{"formula": "the reactant complex of the gas-phase reaction Si(OCH3)3(CH2CH2CH3) + Si(O)(OSiH3)3 → Si(OCH3)3(CH2CHCH3) + Si(OH)(OSiH3)3", "case": "doublet; second reactant: a molecular model of a non-bridging oxygen, which is an Si-O radical; surface modeled: silica", "xc": "PW6B95-D3(BJ)//ωB97X-D3(BJ)", "remark": "not checked against measurements", "enthalpy at 298 K relative to the separated reactants [kJ/mol]": -48.4}
{"formula": "melt-quenched amorphous InGaZnO4 (quench rate 3 K/ps)", "case": "Zn atom (bonded to 5 O at 2.02 to 2.10 Å), defect-free, quenched sample 3", "xc": "r²SCAN", "remark": "such values missed their lab check; a learned potential made the glass", "quadrupole coupling C_Q of ⁶⁷Zn [MHz]": 14.4, "field-gradient asymmetry η": 0.41}
{"formula": "bare tungsten(110)", "case": "reaction Mo(CO)6 → Mo(CO)5* + CO* at a full inhibitor layer of methanethiol (bound by MeSH → CH3S* + ½ H2; 8.1 per nm²), less one molecule per cell,, 1.48 nm² cell, gas at 10 Pa", "xc": "transition-state theory on r2SCAN+rVV10", "remark": "not checked against measurements; from a constrained structure, not a true saddle; the reference layer relaxed to a lower form; with estimated vibrations", "log10 of the prefactor of the reaction from the adsorbed state in s⁻¹ (250 °C)": 10.0}
{"formula": "amorphous oxide of In and Zn in the atomic ratio 1:1", "case": "O atom (bonded to 1 In and 2 Zn; 2.26 Å from the defect) at an O vacancy holding two H (charge +2; as one H on metal and a hydroxyl; the missing O was bonded to 4 In; nearest metals In at 1.9 Å, In at 2.2 Å, In at 2.3 Å, In at 2.3 Å and Zn at 3.5 Å)", "xc": "r²SCAN", "remark": "not checked against measurements; a learned potential made the glass; without the cell's charged background, about 0.2 eV higher per unit of positive charge; with the core hole its sign may differ", "initial-state O 1s binding-energy shift (relative to its element's mean in the defect-free film) [eV]": -0.21, "initial-state O 1s binding-energy shift (relative to the same atom without the defect) [eV]": -0.06}